When Pd replacing Si (Pd$_\text{Si}$) in β-Si$_3$N$_4$ (P6$_3$/m) (charge -1, spin 3/2, about Cs symmetry, nucleus: Pd with 4 N at 1.95 to 2.03 Å, part of the defect and with the most spin) is calculated with r2SCAN on HSE06 geometries (remark: the ground state is unsure), the site spin magnetisation (Voronoi-cell integration) is 1.478 electrons.
When a bilayer of H-WSeTe (Se-W-Te from the bottom) midway between AbA BaB and AbA CbC stacking (sites lettered from the bottom, anions in capitals) is calculated with optB86b-vdW (remark: not checked against measurements), the electrostatic potential jump from the vacuum below to the vacuum above is 1250.1 mV.
We ran r2SCAN+rVV10 on the band of the O-H stretch of hydrogen-bonded OH bonded to Al, Ga and In (one mode per cell) at the reacting site after the step O-H* + O-AlMe2* → (O)2AlMe* + CH4 (earlier: AlMe3 monomer binds at O-H and loses Me as CH4) on OH-terminated amorphous InGaZnO$_4$ (6.9 OH nm⁻²) (1.2 nm² cell) (remark: one small patch, and a learned potential made the glass; noisy force constants; the product may have lower forms) and found that its bond-parallel Cartesian force constant k$_∥$ between the two bonded atoms is 35.2 eV/Å².
We ran r2SCAN+rVV10 on Mg_n (n = 4) on O-precovered Ru(0001) (¼ ML O in hcp hollows, 2×2 periodicity) (lowest form found, unreacted with the surface) (remark: this method missed its lab check; a larger cell may hold a lower, longer shape; rests on an intact structure that is metastable against reacting with the surface; the slab's magnetism may be an artefact) and found that its E$_b$ = [n E$_{adatom}$/slab − E$_{cluster}$/slab − (n − 1) E$_{slab}$]/n is -0.02 eV, its E$_{detach}$ (one atom to an isolated adatom) is -0.03 eV, its formation energy per metal atom (reference: bulk metal) is -0.68 eV, its E$_b$/n relative to isolated gas-phase atoms (positive = bound) is 2.50 eV and its reaction energy for dissociation into adsorbed fragments of 2 and 2 atoms is -0.30 eV.
When the reaction CH$_3$C(O)OOH + SiH$_2$(OH)(GeH$_3$) → CH$_3$COOH + SiH(OH)$_2$(GeH$_3$) in aqueous solution (undissociated molecules at 1 mol/L in pure water, no explicit solvent) is calculated with DLPNO-CCSD(T)/CBS//B3LYP-D4 plus ωB97M-V/SMD solvation (remark: checked against only a few measurements), the free-energy change ΔG from reactants to products at 25 °C is -449.9 kJ mol⁻¹.
We ran r2SCAN molecular dynamics on the recoil ejection of F from the surface of F/Al(111) at a coverage of 14.5 atoms/nm² (kick along the outward normal to the F atom, which has 1 F-Al bond to the surface and is outermost, 0.83 nm² cell at 0 K, one trajectory after a recoil of 8.851 eV) and found that its pull-back force on F at 5.89 fs is 4.45 eV/Å, its pull-back force on F at 12.73 fs is 3.71 eV/Å, its pull-back force on F at 19.51 fs is 2.85 eV/Å, its pull-back force on F at 29.21 fs is 1.42 eV/Å, its pull-back force on F at 40.44 fs is 0.67 eV/Å and its pull-back force on F at 52.71 fs is 0.30 eV/Å.
We ran r2SCAN+rVV10 on the ligand transfer O* + MoF6 → O-MoF5* + F*, which hands F to a top Y atom (originally bonded to 5 O) on bare bixbyite Y2O3(111) (1.94 nm² cell) (remark: its electronic state is in doubt) and found that its zero-point vibrational energy correction to the reaction energy, separated reactants to product is 0.03 eV.
We ran ωB97M-V/C-PCM//B3LYP-D4 on Zr-O bond breaking by HF(aq) in ZrO$_2$ modeled as a Zr(OH)F$_2$-OZr(OH)$_3$ cluster (3 further explicit waters, etchant at 1 mol/L, a path on which the metal first binds the new group) (remark: this method missed its lab check; the metal has fewer neighbors than in many solids, so may react far more easily than its film; the metal may hold too few waters; ωB97M-V's barriers on metals are below measured ones; forms with a further bridge, which can be much lower, were left out) and found that its effective activation Gibbs energy at 25 °C (maximum rise above the lowest preceding minimum, reactants included) is 65.0 kJ mol⁻¹ and its log10 of the Eyring rate constant per bond (s⁻¹) at 25 °C and 1 M etchant is 1.4.
When the Al-La pair (Al$_\text{Zr}$–La$_\text{Zr}$) in m-ZrO$_2$ (charge -1, spin 1/2, about C1 symmetry, nucleus: Zr with 7 O at 2.03 to 2.36 Å, 2.15 Å from the atom with the most spin) is calculated with r2SCAN on HSE06 geometries (remark: this charge is never the stable one; the isotropic part lacks core polarization; in a test radical the isotropic part was over 25% off the all-electron value), the Zr-91 spin-dipolar hyperfine constant A$_{dip}$ (A∥ = A$_{iso}$ + 2A_dip) is -0.58 MHz.
When tetragonal HfO$_2$ in P42/nmc with Sr at 3.12% of the cation sites, compensating O vacancies at 1.56% and non-compensating O vacancies at 1.56% of the O sites (stress-free, one quasi-random Hf31SrO62 cell) is calculated with r2SCAN+rVV10 (remark: not checked against measurements; the tetragonal cell is distorted, and is tetragonal only on average), the B$_H$ is 216 GPa and the arithmetic mean of the Voigt and Reuss shear moduli is 86 GPa.
When tetragonal (P42/nmc) HfO2 with Al on 12.5% of the cation sites and compensating vacancies on 3.12% of the O sites (clamped to the polar phase's (001) plane at -2% biaxial strain, in its own lowest orientation, one quasi-random Hf28Al4O62 cell) is calculated with HSE06 on r2SCAN+rVV10 geometries (remark: the same calculation in r2SCAN+rVV10 missed its lab check; a more distorted form of the stress-free polar phase is lower; the tetragonal cell is distorted, and is tetragonal only on average), the energy relative to the polar orthorhombic Pca2_1 film is -72.4 meV per formula unit.
We ran r2SCAN+rVV10//rev-vdW-DF2 on the reaction MoO2(acac)2* → MoO2(CH3C(O)CC(CH3)O)(acac)* + H* on Mo(110) precovered with 1.1 acac per nm² (1.75 nm² cell, acac: acetylacetonate) (remark: the same calculation in rev-vdW-DF2 missed its lab check on clean surfaces' barriers; the barrier may be far too high, as the path may not begin at the reactant's lowest pose; the search may have missed a lower arrangement of the layer; the clean surface's value is doubtful) and found that its change in transition-state energy from the clean surface, with both energies relative to the gas is 0.05 eV.
We ran rev-vdW-DF2 on an ordered monolayer of the phosphonic acid C6H2F5O3P (R-PO(OH)2 → RPO3H* + ½ H2, R = pentafluorophenyl) on bare Rh(111) (4.02 molecules per nm², 2 per cell) and found that its mean number of surface anchoring bonds is 3 per molecule and its mean bonding distance between oxygen in the molecule and rhodium in the surface is 2.27 Å.
When an O atom (of a hydroxyl; neighbours Ga at 1.88 Å (which has 4 O), Ga at 1.96 Å (6 O); H at 0.978 Å; 0.98 Å from the defect) at interstitial H (charge +1; as a hydroxyl; nearest metals Ga at 2.4 Å, Ga at 2.5 Å, Ga at 2.5 Å, Ga at 2.6 Å and Ga at 3.0 Å) in amorphous Ga$_2$O$_3$ (a-Ga$_2$O$_3$) (1 eV broadening, energy scale calibrated to ZnO's measured peak) is calculated with LAK with a full core hole on r2SCAN geometries (remark: not checked against measurements; a learned potential made the glass), the oxygen K-edge photoabsorption cross section at peak 1 of 2 is 1.52 Mb and the O K-edge absorption cross section at the 2nd of 2 peaks is 0.98 Mb.
We ran r²SCAN on hexagonal ZnO (P63mc) with Ti substituting for 6.25% of the Zn atoms (2.6×10²¹ cm⁻³) (periodic array of neutral dopants, at the undoped r2SCAN lattice, site symmetry m) (remark: not checked against measurements; another form is close in energy, and other methods may prefer it) and found that its average linear lattice strain if the cell were allowed to relax is 0.506 %, its relative change in lattice parameter c on relaxing the cell is 0.088 %, its in-plane lattice strain (⊥ c) on relaxing the cell is 0.715 %, its (Δa/a)/N$_{dopant}$ is 1.91 Å^3 and its calculated strain-induced band-gap shift (dopant lattice strain only) is -0.015 eV.
When the P_Si–H complex near the Si(001)/Si$_4$O$_5$N$_2$ interface (1.0 Å into the Si from interface 1) is calculated with HSE (remark: one site in one model; not checked against measurements), the hydrogen binding energy at ε$_F$ = ε$_{VBM}$(Si), taking interstitial H at a depth of 5.5 Å in Si as the reference (positive when binding is favourable) is 0.49 eV, the energy gained on trapping H from an interstitial site 5.5 Å deep in the Si with E$_F$ at Si midgap is 1.41 eV and the binding energy E$_b$ vs. H_i located 5.5 Å into the Si (E$_F$ at the Si CBM, positive = bound) is 1.95 eV.
When the band of the torsion of OH bonded to Si (one mode per cell) at the reacting site after the step Hf-O-H* + AlMe3 → Hf-O-AlMe2* + CH4 (earlier: HfCl4 binds at O-H and loses Cl as HCl, then H2O replaces the grafted group's Cl with OH, releasing HCl (three times)) on hydroxylated (101) face of α-cristobalite SiO$_2$ with 4.9 OH nm⁻² present as single silanols (1.6 nm² cell) is calculated with GGA-PBEsol (remark: not checked against measurements; the product may have lower forms), the infrared intensity I$_⊥$ (per cell, field perpendicular to the surface plane) is 23 km/mol.
When InMe3 adsorbed on GaAs(110), with one OH on each top Ga and one H on each top As (coverage 0.74 per nm², reacted: split into InC2H8O (with H2O from the surface, unbound) and CH3 (on Ga), 1 In-C bond opened) is calculated with ωB97M-V//r2SCAN+rVV10 (remark: not checked against measurements; the surface is metastable, as it has a lower form; other products may be lower), the reactive chemisorption energy, gas-phase reference (negative = exothermic) is -1.66 eV.
We ran TASK on r2SCAN geometries on Ti-doped InGaZnO$_4$ (R3m, 4% of Zn sites, 4.9×10²⁰ cm⁻³) (crystal with Ga and Zn in separate layers, periodic array of neutral dopants, at the undoped r2SCAN lattice, no spin-orbit coupling) (remark: not checked against measurements) and found that its mean energy of the third-lowest Ti d level in the conduction band (above the valence band edge) is 5.73 eV, its bottom of the third-lowest Ti d level in the conduction band (above the valence band edge) is 5.39 eV, its top of the third-lowest Ti d level in the conduction band (above the valence band edge) is 5.95 eV, its filling of the third-lowest Ti d level in the conduction band is 0.0 % and its share on Ti of the third-lowest Ti d level in the conduction band is 38 %.
When a ferroelectric Pca2_1 HfO$_2$(001) film sandwiched between W(110) electrodes under short-circuit conditions (8 cation planes thick, bcc W strained to fit the film, abrupt single-domain model, polarization counted from cubic fluorite, with 1/2 N added for each outermost cation at its top interface, polarized away from the top interface) is calculated with RPBE on r2SCAN+rVV10 geometries (remark: the same calculation in HSE06 missed its lab check), the φ$_{Bn}$ at the interface where P points from the electrode into the film is 1.80 eV, the electron barrier height for polarization directed toward the interface is 2.19 eV, the p-type SBH (polarization away from the interface) is 2.78 eV and the φ$_{Bp}$ at the interface where P points from the film into the electrode is 2.39 eV.
When the reaction Hf(HN(CH3)2)(N(CH3)2)(NH2)* → Hf(N(CH3)2)(NH2)* + HN(CH3)2* on Hf/N-terminated HfN(100) is calculated with RPBE//rev-vdW-DF2 (remark: the barrier may be too low, as DFT didn't follow the whole path), the barrier height from the adsorbed reactant to the transition state is 0.55 eV.
When an O vacancy near the interface of SiO$_2$ on polar Al$_{0.25}$Ga$_{0.75}$N surfaces (3.0 Å into the amorphous SiO2 from interface 1, the metal face, (0001), of Al0.25Ga0.75N against SiO2, total charge 0, reaction: Si-Si + a free H atom → Si• + H-Si, or a bridge of H) is calculated with RPBE + transition-state theory with a kT/h prefactor (remark: one path at one site in one model; not checked against measurements), the base-10 logarithm of the zero-point-corrected forward rate in s⁻¹ at 125 °C is 9.3, the base-10 logarithm of the zero-point-corrected forward rate in s⁻¹ at 400 °C is 11.0, the base-10 logarithm of the reverse rate constant (s⁻¹) including zero-point energy at 125 °C is 3.1 and the base-10 logarithm of the reverse rate constant (s⁻¹) including zero-point energy at 400 °C is 7.3.
We ran binary-encounter-Bethe (BEB) theory on G0W0 levels//ωB97X-D3(BJ) on gaseous Al(dmae) (name: (2-dimethylaminoethoxo)aluminium) (remark: not checked against measurements) and found that its σ$_{ion}$ (total, electron impact, 8 eV) is 0.313 Å², its σ$_{ion}$ (total, electron impact, 10 eV) is 1.16 Å², its σ$_{ion}$ (total, electron impact, 12 eV) is 2.28 Å², its σ$_{ion}$ (total, electron impact, 15 eV) is 4.14 Å², its σ$_{ion}$ (total, electron impact, 20 eV) is 8.05 Å² and its σ$_{ion}$ (total, electron impact, 30 eV) is 13.7 Å².
When cadmium-doped 4H-SiC (P6_3mc) containing 3.0×10²¹ cm⁻³ of substitutional Cd_Si (6.25% of that sublattice) (periodic array of neutral dopants, site beside 4 C (hexagonal), at the undoped r2SCAN lattice, a competing form, moved to the site beside 4 C (quasi-cubic), site symmetry 3m) is calculated with r²SCAN (remark: not checked against measurements), the energy relative to the preferred configuration with 3m site symmetry is 0.07 eV, the mean Cd nearest-neighbour bond length is 2.137 Å, the shortest distance from Cd to an atom in its first coordination shell is 2.096 Å, the longest Cd nearest-neighbor bond length is 2.151 Å, the off-centre displacement of cadmium is 0.07 Å and the mag. moment/dopant is 0.66 μB.
When dissociation of adsorbed SiH$_2$Cl$_2$ into SiH$_2$Cl* and Cl* on Si-terminated Mo$_3$Si(110) bearing 3.7 PF$_3$ per nm² (1.35 nm² cell) is calculated with RPBE//rev-vdW-DF2 (remark: the layer rearranges into a higher form than its reference, and a lower one may exist), the reverse barrier height, E$_b$,rev, from products at infinite separation on the surface is 0.96 eV, the TS energy vs. gas-phase reactant is 1.36 eV and the change in transition-state energy from the clean surface, with both energies relative to the gas is 1.78 eV.
When the gas-phase dissociative ionization e⁻ + Sc(OEt)3 → Sc(OEt)2⁺ + OEt + 2 e⁻ is calculated with B2GP-PLYP-D3(BJ)//ωB97X-D3(BJ) (remark: not checked against measurements; a structure keeps a stray imaginary mode), the thermochemical threshold at 0 K is 10.53 eV.
We ran LAK ΔSCF on r2SCAN geometries on a Zn atom (neighbours O at 1.97, 2.01, 2.06, 2.10 and 2.16 Å; nearest metal Ga at 3.01 Å) in amorphous InGaZnO_x (In/Ga/Zn molar ratio 3/2/1) (defect-free, quenched sample 6) (remark: not checked against measurements; a learned potential made the glass) and found that its ΔBE(Zn 2p) relative to the Zn mean in the defect-free film is -0.10 eV.
We ran r²SCAN on an In atom (bonded to 5 O; 3.78 Å from the defect) at an O vacancy (charge +2; the missing O was bonded to 2 In and 2 Ga; nearest metals Ga at 2.0 Å, Ga at 2.1 Å, In at 2.4 Å, In at 2.5 Å and Ga at 3.2 Å) in amorphous In-Ga-O with In:Ga = 1:1 (remark: such values missed their lab check, which had only other elements; a learned potential made the glass) and found that its nuclear quadrupole interaction constant C_Q(¹¹⁵In) is -211 MHz and its EFG asymmetry parameter η is 0.63.
We ran ωB97X-D3(BJ) on the pre-reaction complex of the gas-phase protolysis In(CH$_3$O)Cl$_2$ + CH$_3$OH → In(CH$_3$O)$_2$Cl + HCl (singlet) and found that its H-Cl bond distance (bond that forms during the reaction) is 3.57 Å and its Mayer bond order of the new H–Cl bond made by the reaction is 0.00.
When an O atom (bonded to 2 In and 2 Ga; to 1 In and 2 Ga without the defect; 2.38 Å from the defect) at interstitial H (charge -1; as H on metal; nearest metals Ga at 1.6 Å, In at 2.1 Å, Ga at 2.8 Å, Ga at 2.8 Å and Ga at 2.8 Å) in amorphous In-Ga oxide (In:Ga = 1:2) is calculated with HSE06 on r2SCAN geometries (remark: such values missed their lab check; a learned potential made the glass; usually not the lowest form at this charge), the electric quadrupole coupling constant C_Q of the O-17 nucleus is 4.44 MHz.
We ran one-shot HSE06 on r2SCAN+rVV10 orbitals and geometries on a freestanding (001)-oriented monoclinic ZrO$_2$ (P21/c) thin film with a thickness of 6 cation layers (2×1 cell, bare, doped with 1 Zn for Zr and 1 O vacancy per 54 Å² cell, dopants in the second cation layer) (remark: not checked against measurements; the k-mesh can miss a band edge) and found that its IP (surface near the dopants) is 8.76 eV, its VBM depth below the far-side vacuum level is 8.87 eV, its E$_{EA}$ at the dopant-side face is 3.23 eV, its electron affinity (E$_{vac}$ − E$_C$), far face is 3.34 eV and its calculated energy band gap (counting any surface states) is 5.53 eV.
When one Y adatom on pristine θ-TaN(0001) with Ta termination is calculated with rev-vdW-DF2, the nearest-neighbour distance to Ta at the saddle point for the most facile hop is 2.99 Å, the adatom height at the transition state of the easiest hop, relative to the clean surface's outermost atom is 2.47 Å, the Bader charge at the saddle point of the lowest-barrier hop is 1.03 e and the absolute Hirshfeld spin moment of the adatom at the saddle point of the easiest hop is 0.00 μB.